* ScPt3(110) [Pm-3m] on La2O3(110) [Ia-3]: r²SCAN+rVV10 d_min (film–substrate) 1.99 Å, dipole-induced potential shift at the interface 2.24 eV
* Mg(0001) [P63/mmc] on La2O2Se(0001) [P-3m1], fit 3: r²SCAN+rVV10 d_min (film–substrate) 2.09 Å, dipole-induced potential shift at the interface 1.66 eV
* ScSe(100) [Fm-3m] on TiP2S6(100) [Fdd2]: r²SCAN+rVV10 d_min (film–substrate) 2.45 Å, dipole-induced potential shift at the interface -2.00 eV
* Pd(110) [Fm-3m] on ZnGeAs2(110) [I-42d]: r²SCAN+rVV10 d_min (film–substrate) 2.42 Å, dipole-induced potential shift at the interface 0.0114 eV
* Ti5Si4(100) [P41212] on NaErS2(0001) [R-3m]: r²SCAN+rVV10 d_min (film–substrate) 2.61 Å, dipole-induced potential shift at the interface 2.71 eV
* P-3m1 PtTe2(0001) on Pbam Pb3O4(100), fit 2: r²SCAN+rVV10 d_min (film–substrate) 2.96 Å, dipole-induced potential shift at the interface -0.298 eV
* TiSi2(010) [Cmcm] on InP(110) [F-43m]: r²SCAN+rVV10 d_min (film–substrate) 2.40 Å, dipole-induced potential shift at the interface -0.663 eV
* HfMo2(100) [Fd-3m] on TiO2(112) [I41/amd]: r²SCAN+rVV10 d_min (film–substrate) 2.03 Å, dipole-induced potential shift at the interface -1.66 eV